When vanadium on the Ga site in zinc-blende gallium monoarsenide (neutral, 2 unpaired electrons, 1e20 defects/cm³) is calculated with r2SCAN + T-matrix and Boltzmann transport (remark: this method missed its lab check; leaves out scattering by the defect's spin or reorientation), the lattice thermal conductivity κ_L at 200 K is 49.6 W m⁻¹ K⁻¹, the lattice thermal conductivity κ_L at 400 K is 25.5 W m⁻¹ K⁻¹ and the lattice thermal conductivity κ_L at 600 K is 16.8 W m⁻¹ K⁻¹.

We ran r2SCAN ΔSCF on r2SCAN+rVV10 geometries on a Mo atom (bonded to O and 4 Cl, and to O of the surface) of intact adsorbed MoOCl4 on (0001) face of ruthenium with 25% of its hcp hollows filled by oxygen in a 2×2 superstructure (coverage 0.99 per nm²) (remark: not checked against measurements; at best metastable, as a reacted form is lower; less sure for a transition metal in a compound) and found that its ΔE_B(Mo 3d5/2) with Φ of the adsorbate-free surface added, referenced to the Mo site bonded to O and 4 Cl in gaseous MoOCl4 is -5.18 eV, its initial-state part of the Mo 3d5/2 shift (relative to Mo bonded to O and 4 Cl in gaseous MoOCl4, after adding the adsorbate-free surface's work function) is -1.75 eV and its final-state (screening) part of the Mo 3d5/2 shift (relative to Mo bonded to O and 4 Cl in gaseous MoOCl4, after adding the adsorbate-free surface's work function) is -3.43 eV.

When the etch step (*O)2SiCl2 + HCl(g) → (*O)SiCl3 + *OH (HCl breaking the Si-O back bond; once the site has reacted with 1 HCl) on amorphous SiO2 slab terminated with OH at an areal density of 4.1 nm⁻² (at the Si that starts bonded to O at 1.60, O at 1.61, Cl at 2.03 and Cl at 2.04 Å, whose 1.61 Å bond breaks, 1.45 nm² cell) is calculated with HSE06-D3(BJ)//r2SCAN+rVV10 with a ωB97M-V cluster correction (remark: not checked against measurements; one patch of a glass that a learned potential made; one site of one small amorphous model; the surface is metastable, as it has a lower form), the reactant adsorption energy (negative if bound) is -0.43 eV and the energy change on forming the product from the separated reactants is -0.07 eV.

We ran rev-vdW-DF2 on Ni(NO)* on Al/Ni-terminated NiAl(110) (remark: this method missed its lab check) and found that its formation energy ΔE_f with respect to solid nickel and gaseous NH3, H2O and H2 is 2.88 eV.

We ran transition-state theory on optB88-vdW//r2SCAN+rVV10 on HfCl4 adsorbed on a full inhibitor layer of iodoethane (bound by EtI → C2H4* + I* + ½ H2; 2.7 per nm²), less one molecule per cell, on bare W(110) slab (1.48 nm² cell, gas at 10 Pa) (remark: not checked against measurements; the inhibitors move aside, over an unknown barrier; the reference layer relaxed to a lower form; with estimated vibrations) and found that its base-10 logarithm of the equilibrium fractional coverage of the intact adsorbate at 250 °C, without reactions is -0.1.

We ran r2SCAN+rVV10//rev-vdW-DF2 on the reaction Mo(NH)Cl2* → Mo(NH)Cl* + Cl* on Mo/N-terminated β-Mo2N(001) (remark: the same calculation in rev-vdW-DF2 missed its lab check) and found that its transition-state energy relative to the adsorbed reactant is 0.00 eV.

We ran r2SCAN+rVV10 on the reaction O-H* + Hf(NEtMe)4 → O-Hf(NEtMe)3* + HNEtMe (Hf(NEtMe)4 = tetrakis(ethylmethylamido)hafnium) at a full inhibitor layer of butanethiol (bound by BuSH + OH* → C4H9S* + H2O; 3.3 per nm²) on amorphous HfO2 with 6.7 OH per nm² (1.19 nm² cell) (remark: not checked against measurements; a surface atom is drawn up, over an unknown barrier; one patch of a glass that a learned potential made) and found that its energy of the adsorbed products relative to the separated reactants is -0.50 eV.

We ran r2SCAN on a neutral Ti vacancy defect (Vac_Ti) in titanium diboride (P6/mmm, hexagonal) (removed Ti referred to the pure element) (remark: not checked against measurements) and found that its formation energy E_f is 5.2 eV.

We ran PBE0-D3(BJ)/SMD//B3LYP-D4 with 12 explicit outer waters on the formation of [Fe(C2H7NO)(H2O)5]³⁺ from [Fe(H2O)6]³⁺ and C2H7NO in water with loss of H2O (ligand, in any protonation state: ethanolamine) (remark: the same calculation in ωB97M-V/SMD missed its lab check; the method's mean absolute error on like measurements is 2.2 log units) and found that its log10 of the association constant at 25 °C is 5.7.

We ran RPBE//rev-vdW-DF2 on the reaction Ti(N(CH3)2)2Cl* → Ti(N(CH3)2)Cl* + N(CH3)2* on Si-terminated C54-TiSi2(111) (remark: this method puts whole depositions too far uphill) and found that its ΔE_rxn (species adsorbed separately) is -0.20 eV.

We ran ωB97M-V//r2SCAN+rVV10 on SiH2I2 adsorbed on bare Ge(100), with buckled dimers (p(2×2)) (coverage 0.78 per nm², reacted: split into SiH2I (on Ge) and I (on Ge), 1 I-Si bond opened) (remark: the same calculation in r2SCAN+rVV10 missed its lab check) and found that its reactive adsorption energy relative to the gas-phase molecule (negative = exothermic) is -2.49 eV.

We ran r2SCAN on the 3C polytype of SiC (F-43m) with aluminum substituting for 3.12% of the carbon at a dopant density of 1.5×10²¹ cm⁻³ (periodic array of neutral dopants, at the undoped r2SCAN lattice, no spin-orbit coupling) (remark: not checked against measurements; the valence band edge is ill-defined) and found that its computed mean energy of the second-lowest minority-spin impurity band in the gap (above the valence band edge) is 1.31 eV, its computed bottom of the second-lowest minority-spin impurity band in the gap (above the valence band edge) is 1.21 eV, its computed top of the second-lowest minority-spin impurity band in the gap (above the valence band edge) is 1.49 eV, its filling of the second-lowest minority-spin impurity band in the gap is 52 %, its share on Al of the second-lowest minority-spin impurity band in the gap is 20 % and its 2nd-lowest minority-spin in-gap IB weight on Al's neighbors is 30 %.

We ran B3LYP-D4/C-PCM on the first transition state in the aqueous cleavage of the B-O bond of [B(OH)3-OSiH3]⁻ (a cluster model of borosilicate glass) by OH⁻ (3 further explicit waters, etchant at 1 mol/L, dissociative path; at this point: B-O breaks) (remark: continuum solvation is poor at so high a charge) and found that its B–O(leaving group) distance is 2.055 Å and its absolute value of the imaginary frequency is 259 1/cm.

We ran rev-vdW-DF2//r2SCAN+rVV10 on C2H2 on the Si(100)-(2×1):H surface, one H on every dimer atom (coverage 0.85 per nm², reacted: 2 of its C on 1 Si, inserted into a surface bond, and in the surface 1 Si-Si bond opened) (remark: not checked against measurements; other products may be lower) and found that its reactive adsorption energy relative to the gas-phase molecule (negative = exothermic) is -2.05 eV.

When co-substituted Sc_Al–O_N pair at the 180° (11-20) DW in wurtzite-phase AlN (the armchair inversion boundary, charge +1, defect at (0.333, 0.667, 0) and (-0.333, 0.333, 0) of the non-polar parent's cell, one defect per 107 Å² of wall, wall moving held flat) is calculated with r2SCAN+rVV10 (remark: not checked against measurements; uncorrected for its images' field, which can attract the wall), the overall barrier to wall passage through the defect, lower-barrier direction is 2.203 eV and the highest overall energy barrier for domain-wall motion past the defect in the harder direction is 2.237 eV.

When the gas-phase reaction cyclo[CH2CH2CH2CH2CH2CH2CH2CH2] → cyclo[CH2CH2CH2CH2CH2CH2CHCH] + H2 is calculated with r2SCAN+rVV10//PBE0-D3(BJ) (remark: not checked against measurements), the molar enthalpy of reaction at 298 K is 120.6 kJ/mol.

We ran r2SCAN+rVV10 on an unsupported slab model of β-Ga2O3(010) built from 7 cation layers of the C2/m crystal (indexed on a 12.2 × 3.0 × 5.8 Å cell, bare) (remark: not checked against measurements; it may have no barrier to the lower form; only metastable) and found that its avg. bond length (cation layer no. 7 from the higher-vacuum-level surface) is 1.830 Å.

When the gas-phase reaction AlMe(NMe2)2 → AlMe(NMe2) + NMe2 is calculated with ωB97M(2)//PBE0-D3(BJ) (remark: not checked against measurements), the bond dissociation energy at 298 K (as an enthalpy) is 387.2 kJ/mol.

When the initial uptake of MoO2Cl2 with no inhibitor on amorphous MoO3 with 4.1 OH per nm² (a model of molybdenum's native oxide) versus amorphous HfO2 with 6.7 OH per nm² (precursor at 10 Pa) is calculated with transition-state theory on r2SCAN+rVV10 (no better than guessing on published processes) (remark: this method missed its lab check on sticking probabilities; first steps on ideal surfaces, not a film's selectivity; one patch of a glass that a learned potential made; the limits are for a further step that takes 1 s or no time; this approach missed its lab check on selectivity; uptake on oxidised Mo is rough), the lower limit of log10(uptake rate on oxidized Mo / uptake rate on HfO2) at 250 °C is -5.7, the lower limit of log10(uptake rate on oxidized Mo / uptake rate on HfO2) at 400 °C is -5.4, the lower limit of log10(uptake rate on oxidized Mo / uptake rate on HfO2) at 550 °C is -5.1, the upper end of the estimated range of log10 of the oxidized Mo to HfO2 uptake rate ratio at 250 °C is -1.1, the upper end of the estimated range of log10 of the oxidized Mo to HfO2 uptake rate ratio at 400 °C is -1.8 and the upper end of the estimated range of log10 of the oxidized Mo to HfO2 uptake rate ratio at 550 °C is -2.1.

We ran r2SCAN on an O atom (bonded to 2 Ga and 1 Zn; 3.27 Å from the defect) at an O vacancy (charge +2; the missing O was bonded to 1 Ga and 2 Zn; nearest metals Ga at 1.8 Å, Zn at 2.1 Å, Zn at 2.2 Å, Ga at 3.2 Å and Zn at 3.5 Å) in gallium zinc oxide (amorphous, 1 Ga per 1 Zn) (remark: such values missed their lab check; a learned potential made the glass; the sign means little, as η is near 1) and found that its C_Q (e²qQ/h) of ¹⁷O is -4.86 MHz and its EFG tensor asymmetry is 0.91.

When a Cl atom (bonded to Al and 2 Ru of the surface; one of 2 alike) of reacted Cl2 (split into 2 × Cl (on Al and Ru)) on bare RuAl(110) (coverage 1.00 per nm²) is calculated with RPBE ΔSCF on r2SCAN+rVV10 geometries (remark: its lab check passed, but had no case like this; other products may be lower), the Cl 2p3/2 XPS peak position on a Fermi-referenced binding-energy scale calibrated with one measured line is 198.98 eV.

We ran optB88-vdW//rev-vdW-DF2 on an adlayer of dmap on Cu(111) (1.41 nm² cell, dmap: 1-dimethylamino-2-propoxide) (remark: not checked against measurements) and found that its adlayer energy of formation normalised per adsorbate, 0.7 adsorbates per nm², reference gases CH4, H2O, NH3 and H2 is 3.39 eV, its adlayer energy of formation normalised per adsorbate, 1.4 adsorbates per nm², reference gases CH4, H2O, NH3 and H2 is 3.45 eV, its adlayer energy of formation normalised per adsorbate, 2.1 adsorbates per nm², reference gases CH4, H2O, NH3 and H2 is 3.55 eV, its adlayer energy of formation normalised per adsorbate, 2.8 adsorbates per nm², reference gases CH4, H2O, NH3 and H2 is 3.75 eV, its adlayer energy of formation normalised per adsorbate, 4.3 adsorbates per nm², reference gases CH4, H2O, NH3 and H2 is 4.10 eV and its adlayer energy of formation normalised per adsorbate, 5.0 adsorbates per nm², reference gases CH4, H2O, NH3 and H2 is 4.38 eV.

When the reaction Ti(CH3CH(CH3)O)3(NH2)* → Ti(CH3CH(CH3)O)3(NH)* + H* on N/Ti-terminated TiN(100) is calculated with rev-vdW-DF2, the breaking N-H bond distance at the TS is 1.44 Å, the imaginary frequency of the transition state (magnitude, rigid slab) is 1371 1/cm, the net adsorbate charge at the transition state from Bader analysis is -0.73 e and the E_ZPE(TS) − E_ZPE(IS) is -0.17 eV.

We ran transition-state theory on ωB97M-V//r2SCAN+rVV10 on the etch step (*Si)GeF3 + HF(g) + H2O(g) → *SiH + GeF4(g) + H2O(g) (HF breaking the last Ge-Si back bond, with H2O as the proton's relay; once the site has reacted with 2 HF) on Si0.5Ge0.5(100)-(2×1), with one H on each dimer atom (at a site where one Ge atom starts bonded to F at 1.72, F at 1.74, F at 1.74, Si at 2.39 Å, 1.22 nm² cell) (remark: r2SCAN+rVV10 missed its lab check on barriers; one random arrangement of the alloy) and found that its base-10 logarithm of the forward rate constant in s⁻¹ at 25 °C, with the adsorbed state as the initial state is -26.8, its base-10 logarithm of the forward rate constant in s⁻¹ at 250 °C, with the adsorbed state as the initial state is -10.5 and its base-10 logarithm of the forward rate constant in s⁻¹ at 600 °C, with the adsorbed state as the initial state is -1.8.